Computed values

- transition state of the gas-phase silylation Co(tmeda)Cl2 + SiHCl3 → Co(SiCl3)(tmeda)Cl + HCl, quartet path; tmeda: tetramethylethylenediamine: ωB97X-D3(BJ) distance between the H and Cl atoms of the bond being made 1.35 Å, Mayer's bond order for the nascent hydrogen-chlorine bond 0.76